Task: estimate the r²SCAN+rVV10 result for the (0001) facet of hexagonal Bi3Sn10In3 (P-62m) (remark: perhaps lowered by a distortion).
Answer: surface energy γ 0.40 J/m²

Q: What does r2SCAN give for the (21-1) surface of Y2MnFeO6 (P21/c)?
A: The surface energy γ is 1.22 J/m².